Q: What does PBEsol (partly with r2SCAN force constants) + T-matrix and Boltzmann transport give for a substitutional Si impurity at the Ga site (Si_Ga) in indium gallium zinc oxide (space group R3m, no. 160) (ordered model, q = +1, n_def = 1×10²⁰ cm⁻³, T = 300 K, BTE-RTA without phonon-carrier scattering) (remark: the same calculation in r2SCAN missed its lab check on dopants that give free carriers; the defect's scattering is probably a little low; the real, disordered material conducts heat much less well)?
A: The phonon frequency at 50% cumulative lattice thermal conductivity is 1.6 THz and the phonon MFP at 50% thermal conductivity accumulation is 200 nm.

Task: estimate the r²SCAN result for tantalum nitride (space group P-6m2, no. 187) (isostructural with WC, stretched biaxially to equal strains in the (0001) plane, thickness free to change) (remark: past the first instability in r2SCAN).
Answer: separation of the tantalum–nitrogen neighbours most extended by the load when biaxially strained by 16% 2.409 Å, separation of the tantalum–nitrogen neighbours most extended by the load when biaxially strained by 18% 2.435 Å, separation of the tantalum–nitrogen neighbours most extended by the load when biaxially strained by 20% 2.460 Å, separation of the tantalum–nitrogen neighbours most extended by the load when biaxially strained by 22% 2.486 Å, separation of the tantalum–nitrogen neighbours most extended by the load when biaxially strained by 24% 2.512 Å and separation of the tantalum–nitrogen neighbours most extended by the load when biaxially strained by 26% 2.538 Å

Q: What does TASK on r2SCAN geometries give for heavily tin-doped 3C-SiC (F-43m) with 0.926% silicon-site substitution (4.5×10²⁰ cm⁻³) (neutral dopants arranged periodically, fixed undoped r2SCAN cell, without spin-orbit interaction) (remark: not checked against measurements)?
A: The calculated bandgap of the undoped material is 1.990 eV and the calculated eigenvalue gap between occupied and empty bands of the doped system on the k-mesh used is 1.990 eV.

Task: estimate the r2SCAN+rVV10 result for Mg-doped m-Hf0.5Zr0.5O2 (P21/c), 9.38 cat% Mg, with 4.69% compensating O vacancies (no applied stress, one SQS realization with cell contents Zr15Hf14Mg3O61).
Answer: Bader charge of Mg (average) 1.77 e, Bader charge of Hf (average) 2.71 e, Bader charge of Zr (average) 2.67 e and Bader charge of O (average) -1.37 e

Q: What does r2SCAN+rVV10 give for the reaction TiCl3* → TiCl2* + Cl* (further dissociation; following TiCl4 → TiCl3* + Cl*; the grafted Ti is bonded to three Mo of the surface) on Mo(110) surface, no adsorbates or surface termination groups (in-plane supercell area 1.12 nm²)?
A: The change in activation barrier due to zero-point energy is 0.00 eV and the zero-point vibrational contribution to the energy of reaction is 0.01 eV.

Q: What does PBEsol Born charges give for the cell's unreacted Ge-H bonds (1, held in place) around the step GeH3* → GeH* + H2(g) (at the two atoms of one dimer (Ge-GeH3 and Ge-H)) on Si(001)-(2×1) surface terminated with hydrogen except at the reaction site (2.4 nm² per periodic cell) (remark: not checked against measurements; rough, from few k-points)?
A: The total IR intensity of their stretching modes before the reaction step (electric field normal to the surface) is 18 km/mol.

Q: What does LAK on r2SCAN geometries give for a Ga atom (with a share of the trapped electrons; neighbours O at 1.83, 1.87 and 1.96 Å; nearest metal Ga at 2.48 Å; 2.41 Å from the defect) at an O vacancy holding one H (charge -1; as H on metal; the missing O was bonded to 2 Ga and 1 Zn; nearest metals Ga at 1.9 Å, Zn at 1.9 Å, Ga at 2.4 Å, Zn at 3.2 Å and Ga at 3.3 Å) in a-GaZnO (Ga:Zn = 1:1) (remark: such values missed their lab check; a learned potential made the glass; metals trap two of the electrons, and in HSE06 such forms are almost never as stable as charge +1)?
A: The ⁷¹Ga quadrupole coupling C_Q (eQV_zz/h) is -22.8 MHz and the asymmetry parameter η of the electric field gradient tensor is 0.59.

Q: What does r²SCAN give for an O atom (bonded to 4 Ga; 2.85 Å from the defect) at an O vacancy holding two H (charge +2; as one H on metal and a hydroxyl; the missing O was bonded to 1 In and 3 Ga; nearest metals Ga at 1.9 Å, Ga at 2.2 Å, Ga at 2.3 Å, In at 2.5 Å and Ga at 3.6 Å) in a-InGaO (In:Ga = 1:5) (remark: such values missed their lab check; a learned potential made the glass)?
A: The NQCC C_Q for ¹⁷O is -4.28 MHz and the asymmetry parameter η of the electric field gradient tensor is 0.51.

Q: What does PBEsol ΔSCF on r2SCAN+rVV10 geometries give for an N atom (bonded to 2 H and C, and to Ti of the surface) of intact adsorbed BuNH2 on bare TiN(100) surface (surface coverage 0.86 nm⁻²) (remark: not checked against measurements; the hole is probably overscreened in this small cell)?
A: The core-level N 1s binding-energy shift (relative to N bonded to 2 H and C in gaseous BuNH2, after adding the adsorbate-free surface's work function) is -1.20 eV.

Q: What does PBE0-D3(BJ)/SMD//B3LYP-D4 give for HF2⁻ attack on a GeH2(SiH3)-SiH3 cluster representing SiGe with Ge–Si bond rupture in aqueous medium (explicit solvation by 3 extra waters, 1 molar etchant, direct channel, not via an adduct) (remark: this method missed its lab check)?
A: The Gibbs free energy of the reactant complex relative to the separated reactants at 25 °C is 29.3 kJ mol⁻¹, the activation free energy with respect to the isolated reactants at 25 °C (Ge–Si scission with Ge–F formation and H transfer) is 165.5 kJ mol⁻¹ and the product-complex free energy at 25 °C, referenced to the free reactants is 50.9 kJ mol⁻¹.

Q: What does r²SCAN give for the 18 non-hydroxyl O atoms (those within 4 Å of the defect) at an O vacancy holding two H (charge +2; as one H on metal and a hydroxyl; the missing O was bonded to 2 In, 1 Ga and 1 Zn; nearest metals In at 2.1 Å, Zn at 2.2 Å, In at 2.2 Å, Ga at 2.4 Å and Ga at 3.7 Å) in a-InGaZnO (In:Ga:Zn = 10:1:1) (remark: not checked against measurements; a learned potential made the glass; without the cell's charged background, about 0.2 eV higher per unit of positive charge)?
A: The average initial-state O 1s core-level binding energy shift relative to the same atoms in the defect-free structure is 0.21 eV.

Task: estimate the r²SCAN result for the Al adatom on Al/Pt-terminated fluorite PtAl2(110) (ideal cut) (remark: not checked against measurements; this ideal face wouldn't be stable in equilibrium).
Answer: Vineyard frequency prefactor, hop along [-110] 9.7 THz and magnitude of the imaginary frequency at the saddle point, along [-110] 2.8 THz

Q: What does HSE06 (partly with r2SCAN force constants) + T-matrix and Boltzmann transport give for a substitutional Ta impurity (Ta_Ge) in alpha-germanium (defect charge -1, spin moment 2 μB, concentration 1·10²⁰ cm⁻³, neglecting scattering by free electrons and holes) (remark: the same calculation in r2SCAN missed its lab check on dopants that give free carriers; leaves out scattering by the defect's spin or reorientation; from a small supercell, whose images affect the defect strongly)?
A: The phonon thermal conductivity at 300 K with mean free paths limited to 20 nm by boundary scattering is 6.55 W/(m K), the phonon thermal conductivity at 300 K with mean free paths limited to 100 nm by boundary scattering is 12.0 W/(m K) and the phonon thermal conductivity at 300 K with mean free paths limited to 1000 nm by boundary scattering is 19.4 W/(m K).

Task: estimate the RPBE//rev-vdW-DF2 result for atomic H on O-precovered Ru(0001) (5.9 O/nm²) (slab cell with a surface area of 1.02 nm²) (remark: the same calculation in rev-vdW-DF2 missed its lab check on clean surfaces).
Answer: H2(g)-referenced formation energy -0.17 eV and E_ads − E_ads(clean surface), positive if weaker 0.30 eV

Task: estimate the LC-ωPBE-D3(BJ)/SMD//B3LYP-D4 with no outer waters result for the aqueous conversion of [Ag(NH2OH)2(H2O)]⁺ (T-shaped, singlet, ligand bound by 2 amine N, protonated at O on N ×2) to [Ag(NH2OH)2]⁺ (linear, singlet, ligand bound by 2 amine N, protonated at O on N ×2) (balanced by liquid water; ligand, in any protonation state: hydroxylamine) (remark: not checked against measurements).
Answer: Gibbs energy change under standard-state conditions at 25 °C -5.3 kJ mol⁻¹

Task: estimate the r²SCAN result for H-decorated O vacancy near the interface of amorphous HfO2 on amorphous InGaZn4O7 (within non-crystalline InGaZn4O7, 0.6 Å from interface no. 1) (remark: one site in one model; a nearby site is lower; a lower state of another sort isn't counted; includes a wider rearrangement of the stack; a lower structure may be missing; the passivant doesn't stay bonded at the defect; its depth differs with its charge; not checked against measurements).
Answer: Eb(H) at constant q = +2 (vs. free H atom, Eb > 0 means bound) 1.68 eV, binding energy of H relative to a free H atom (positive if bound), Fermi level at the VBM of amorphous InGaZn4O7 5.45 eV, Eb(H) at EF = midgap of a-InGaZn4O7 (vs. free H atom, Eb > 0 means bound) 4.79 eV and dissociation energy for release of a free H atom, EF = E_CBM of a-InGaZn4O7 4.13 eV

Q: What does rev-vdW-DF2 give for an adsorbed OH layer on the Si-terminated (021) surface of C49-phase TiSi2 (lattice constants a < c < b) (slab cell with a surface area of 1.36 nm²) (remark: not checked against measurements)?
A: The E_form per adsorbate (mean, 0.7 nm⁻², reference states H2O(g), H2(g)) is -1.34 eV, the E_form per adsorbate (mean, 2.2 nm⁻², reference states H2O(g), H2(g)) is -1.30 eV, the E_form per adsorbate (mean, 3.7 nm⁻², reference states H2O(g), H2(g)) is -1.25 eV, the E_form per adsorbate (mean, 5.9 nm⁻², reference states H2O(g), H2(g)) is -1.19 eV and the E_form per adsorbate (mean, 7.4 nm⁻², reference states H2O(g), H2(g)) is -1.17 eV.

Task: estimate the r²SCAN result for a substitutional Si impurity at the Ga site (Si_Ga) in zincblende gallium phosphide (space group F-43m, no. 216).
Answer: Bader charge of the Si atom in charge state +1 2.03 e and Bader charge of the Si atom in charge state 0 1.85 e

Task: estimate the r2SCAN ΔSCF result for a defect pair of H at an interstitial site and a C vacancy (H_i–V_C) in 4H-silicon carbide (space group P63mc, no. 186) (4H polytype, charge +3, on the C site with 4 Si at 1.89 Å, atom: Si with 3 C at 1.82 Å, 2.2 Å from the defect) (remark: such values missed their lab check; the frozen core may make Si's shifts 10 to 20% too large).
Answer: ΔEB(Si 2p) relative to the same site in the perfect lattice 1.67 eV, Si 2p binding energy minus its site-averaged value in the defect-free lattice 1.69 eV, initial-state Si 2p binding-energy shift with respect to the corresponding site in the pristine crystal 1.93 eV and screening contribution to the Si 2p binding-energy shift with respect to the corresponding site in the pristine crystal -0.26 eV

Q: What does ωB97X-D3(BJ) give for gaseous SnMe3(OAc)⁺ (doublet, cation of: (acetato)trimethyltin)?
A: The maximum Hirshfeld spin on an individual methyl ligand is 0.77 and the Hirshfeld spin population on the acetato ligand is 0.03.

Task: estimate the transition-state theory on rev-vdW-DF2//r2SCAN+rVV10 result for the reaction O-[C3H9Si]* + Ru(EtCp)(dmpd) → O-Ru(EtCp)* + [C3H9Si]dmpd (Ru(EtCp)(dmpd) = (2,4-dimethylpentadienyl)(ethylcyclopentadienyl)ruthenium) at a full inhibitor layer of (dimethylamino)trimethylsilane (bound by SiMe3(NMe2) + H* → SiC3H9* + C2H7N; 2.8 per nm²), less one molecule per cell, on OH-terminated amorphous SiO2 (4.1 OH nm⁻²) (supercell area 1.45 nm², p_gas = 10 Pa) (remark: not checked against measurements; a higher saddle may lie on the way; from a constrained structure, not a true saddle; one patch of a glass that a learned potential made; the slab has a lower form; with estimated vibrations).
Answer: log10 of the rate constant from the adsorbed state in s⁻¹ at 250 °C -13.8

Q: What does PBEsol (partly with r2SCAN force constants) + T-matrix and Boltzmann transport give for a substitutional B impurity at the Hf site (B_Hf) in monoclinic hafnium oxide (q = -1, B relaxed off-site to a vacancy–interstitial-like geometry, no electron–phonon scattering, defect density 1e20 cm⁻³) (remark: the same calculation in r2SCAN missed its lab check on dopants that give free carriers; the defect's scattering is probably a little low; the host's anharmonic force constants fit less well than usual)?
A: The mode-averaged phonon-defect scattering rate at ν = 1.5 THz is 12 ns⁻¹, the mode-averaged phonon-defect scattering rate at ν = 2 THz is 38 ns⁻¹, the mode-averaged phonon-defect scattering rate at ν = 3 THz is 83 ns⁻¹, the mode-averaged phonon-defect scattering rate at ν = 4 THz is 93 ns⁻¹, the mode-averaged phonon-defect scattering rate at ν = 6 THz is 110 ns⁻¹ and the mode-averaged phonon-defect scattering rate at ν = 8 THz is 120 ns⁻¹.

Q: What does one-shot HSE06 on r2SCAN+rVV10 orbitals and geometries give for a free-standing (100) slab of antipolar orthorhombic (Pbca) ZrO2 with 6 cation layers (indexed with a = 10.1 Å, b = 5.3 Å, c = 5.1 Å, (2×1) surface cell, unpassivated) (remark: not checked against measurements)?
A: The E_surf (mean of both faces) is 1.62 J/m^2, the energy measured from that of the bulk P21/c monoclinic structure is 506.7 meV per cation and the energy of the parent bulk crystal relative to the bulk monoclinic (P21/c) phase is 54.5 meV per cation.

Q: What does TASK on r2SCAN geometries give for SnO2 (P42/mnm) with Nb on 4.17% of the Sn sites (1.1×10²¹ cm⁻³) (periodic array of neutral dopants, at the undoped r2SCAN lattice, no spin-orbit coupling) (remark: the same calculation in HSE06 missed its lab check; dopant states pin the Fermi level, so the carrier count is an estimate)?
A: The c-axis optical effective mass of the undoped host at the same electron density in the rigid-band approximation is 0.253 m_e and the conductivity effective mass perpendicular to c (pristine host, rigid-band model, same electron density) is 0.308 m_e.